Crystal, Symmetry, System, Method, Remark, Result, experiment
tungsten trioxide, No. 14, -, TPSS, doubtful, ΔEf -2.08 eV/atom, "WO3 (monoclinic, P21/c): formation enthalpy = -842.7 kJ/mol (298 K)"
InAlAsCl, No. 160, -, rev-vdW-DF2, -, mass density 3.614 g/cm³; mean nearest-neighbour distance 2.607 Å; lattice parameter a 4.050 Å; unit-cell parameter c 24.48 Å; mean bond length between the Al site and its 3 nearest neighbours 2.406 Å, -
YSc5In2N8, R3m, +3% uniaxial strain along [11-20], GGA-PBE, -, directional harmonic mean hole mass ⟨1/mh*⟩⁻¹ 0.472 m0; strain energy 10.05 meV atom⁻¹; uniaxial stress (tension positive) 8.528 GPa, -
titanium disulfide, -, atomically thin sheet, GGA-PBEsol, -, softest optical mode frequency at q = 0 (negative if unstable) 178.7 cm^-1, -